Calculated properties

[r2SCAN meta-GGA] Sc3AsSe2 (Immm): number of electrons in occupied 3d states per Sc atom = 1.9, normalized first moment of the occupied Sc 3d projected density of states about E_F = -3.31 eV, number of electrons in occupied 4s states per As atom = 1.6, normalized first moment of the occupied As 4s projected density of states about E_F = -11.85 eV, number of electrons in occupied 4p states per As atom = 4.1, normalized first moment of the occupied As 4p projected density of states about E_F = -3.63 eV
[r2SCAN meta-GGA] ScTiP (P4/nmm): number of electrons in occupied 3d states per Sc atom = 2.0, normalized first moment of the occupied Sc 3d projected density of states about E_F = -2.02 eV, number of electrons in occupied 3d states per Ti atom = 3.1, normalized first moment of the occupied Ti 3d projected density of states about E_F = -1.59 eV, number of electrons in occupied 3p states per P atom = 4.0, normalized first moment of the occupied P 3p projected density of states about E_F = -3.99 eV
[r2SCAN meta-GGA] Au4InSnBi2 (Imma): number of electrons in occupied 6p states per Bi atom = 3.2, normalized first moment of the occupied Bi 6p projected density of states about E_F = -3.21 eV
[r2SCAN meta-GGA] Y2CrO6 (I-42m): number of electrons in occupied 4d states per Y atom = 1.1, normalized first moment of the occupied Y 4d projected density of states about the VBM = -2.13 eV, number of electrons in occupied 3d states per Cr atom = 3.9, normalized first moment of the occupied Cr 3d projected density of states about the VBM = -3.99 eV, number of electrons in occupied 2p states per O atom = 4.8, normalized first moment of the occupied O 2p projected density of states about the VBM = -1.91 eV